Computed values

baddeleyite (ZrO2), hafnium dopant on a zirconium site adjacent to a titanium dopant on a zirconium site, charge -1, spin 1/2, about C1 symmetry, nucleus: O with 1 Ti at 2.03 Å and 2 Zr at 2.04 to 2.11 Å, 2.03 Å from the atom with the most spin
functional: r2SCAN on HSE06 geometries
remark: in a test radical the isotropic part was over 25% off the all-electron value
¹⁷O Fermi contact term: 2.69 MHz
electron–nuclear dipolar coupling constant T for ¹⁷O (A∥ = A_iso + 2T): -1.62 MHz

ferroelectric orthorhombic HfO2, lanthanum dopant on a hafnium site adjacent to a magnesium dopant on a hafnium site, charge 0, spin 1/2, about C1 symmetry, nucleus: O with 2 Hf at 2.03 Å and 1 La at 2.37 Å, 2.54 Å from the atom with the most spin
functional: PBEsol on HSE06 geometries
remark: the electron may be partly the host's own
¹⁷O Fermi contact term: -9.42 MHz
electron–nuclear dipolar coupling constant T for ¹⁷O (A∥ = A_iso + 2T): -19.5 MHz
local spin population from Voronoi analysis: 0.125 electrons

HfZrO4 (Pc), scandium dopant on a hafnium site adjacent to a scandium dopant on a hafnium site, polar orthorhombic phase, Hf and Zr in alternate (001) planes, charge -1, spin 1/2, about C1 symmetry, nucleus: O with 1 Hf at 2.02 Å, 1 Zr at 2.12 Å and 1 Sc at 2.16 Å, 2.68 Å from the atom with the most spin
functional: DD-PBE0 on HSE06 geometries
remark: this charge is never the stable one
¹⁷O Fermi contact term: -6.15 MHz
electron–nuclear dipolar coupling constant T for ¹⁷O (A∥ = A_iso + 2T): -7.62 MHz
local spin population from Voronoi analysis: 0.043 electrons

α-Al2O3 (R-3c), magnesium dopant on an aluminum site adjacent to an yttrium dopant on an aluminum site, charge +1, spin 1, about C1 symmetry, nucleus: O with 3 Al at 1.89 to 1.95 Å, 1 O at 2.16 Å and 1 Mg at 2.41 Å, 2.76 Å from the atom with the most spin
functional: DFT-HSE06
¹⁷O Fermi contact term: -29.9 MHz
electron–nuclear dipolar coupling constant T for ¹⁷O (A∥ = A_iso + 2T): -48.8 MHz
e²qQ/h for ¹⁷O: -9.49 MHz
EFG asymmetry parameter η: 0.23
local spin population from Voronoi analysis: 0.607 electrons
l = 0 projected spin population in the atom's PAW sphere: 0.012 electrons